Simulation summary

At the N12 level, Ag2CrInO4 (C2/m) (remark: not the ground state) shows a net moment of 0.0 μB/atom.